wurtzite AlN (P63mc), Li on Al's site next to a vacancy of N, charge +2, spin 1/2, about Cs symmetry, nucleus: N with 3 Al at 1.82 to 1.85 Å and 1 Li at 1.86 Å, 3.31 Å from the atom with the most spin, mean of 2 alike | DD-PBE0 on HSE06 geometries | isotropic part of the nitrogen-14 hyperfine tensor: 3.37 MHz | axial part b of the ¹⁴N hyperfine interaction (A∥ = a_iso + 2b): 2.60 MHz | ¹⁴N nuclear quadrupole coupling constant: -0.60 MHz | Voronoi atomic spin population ρ: 0.049 electrons
h-BN (P63/mmc), Be on B's site next to Be on B's site, at the measured lattice, charge +1, spin 3/2, about C1 symmetry, nucleus: N with 2 B at 1.42 to 1.44 Å and 1 Be at 1.57 Å, 2.75 Å from the atom with the most spin | DFT-HSE06 | isotropic part of the nitrogen-14 hyperfine tensor: 3.56 MHz | axial part b of the ¹⁴N hyperfine interaction (A∥ = a_iso + 2b): 5.67 MHz | ¹⁴N nuclear quadrupole coupling constant: 3.60 MHz | EFG asymmetry parameter η: 0.75 | Voronoi atomic spin population ρ: 0.344 electrons | s-orbital spin population in the atom's PAW sphere: 0.008 electrons